Computed values

Calculations on Na₂YAuCl₆ (space group #225) (under an applied pressure of 4 GPa) with PBE yield an a-axis lattice constant of 10.26 Å, a D_calc of 3.348 g/cc, a mean nearest-neighbour distance of 2.768 Å, a shortest Cl–X distance (X in the first shell) of 2.549 Å, a maximum first-shell bond length around chlorine of 2.582 Å and a relative volume change of -10.23 %.